Computed values

formula	system	theory	remark	result
Al$_{3}$O$_{3}$N glass	reaction Al-N + H2 → Al-H + H-N of one molecule with one Al-N bond, min. found across such bonds	r2SCAN on r2SCAN+rVV10 geometries	the same calculation in r2SCAN+rVV10 missed its lab check on reaction energies; a learned potential made the glass; the search is unsure in glasses with a metal	ΔE$_{rxn}$ (vs. free molecule + empty glass, negative = favourable) 0.11 eV
InF$_{3}$(01$\bar{1}$2)	ligand transfer F* + Ga(NMe2)3 → NMe2* + GaF(NMe2)2, which hands NMe2 to a top In atom (originally bonded to 6 F), cell area 1.17 nm²	r2SCAN+rVV10	not checked against measurements; a structure isn't fully relaxed; its electronic state is in doubt; the product has a lower form	energy of the separated products relative to the separated reactants 1.22 eV; desorption energy of the volatile product 3.54 eV